formula & symmetry & theory & result \\
\hline
SrB4O7 & C2, #5 & r2SCAN & ε_inf 3.02; frequency of the lowest Γ-point optical mode 118 1/cm; highest zone-centre phonon wavenumber with the longitudinal-optical (LO) correction 1339 1/cm \\
intermetallic Zr2ZnGa2 & Fdd2, #43 & r2SCAN & magnetic moment per atom 0.00 Bohr magnetons per atom \\
FeRhPtCu & P4mm & r2SCAN & bulk modulus B 215 GPa \\
Cs2InPaO5 (cesium indium protactinium oxide) & Imma, #74 & r2SCAN & density ρ 6.71 g/cm^3; energy above the convex hull of competing phases 76 meV atom⁻¹; E_coh 5.21 eV per atom \\